r2SCAN predicts that monoclinic LaCrN$_3$ [C2/c, No. 15] has a computed dE_g^dir/d ln V of 0.16 eV and a hydrostatic bulk modulus of 106 GPa.